Simulation summary

lithiophilite (MnLiPO₄), element: Li; DFT-HSE06; mean voltage for removing all the Li, by HSE06: 3.67 V
LiMnSiO4 (P212121), element: Li; DFT-HSE06; mean voltage for removing all the Li, by HSE06: 4.63 V